Simulation summary

vacant O site near the boundary between non-crystalline SiO2 and non-crystalline InGaZnO4, 1.2 Å from interface 2 in a-InGaZnO4, coordinated by 3 In; HSE06 (remark: one site in one model; this method missed its lab check); isotropic hyperfine coupling constant A_iso of the 115In nucleus with the most spin density, charge state -1: 5387.9 MHz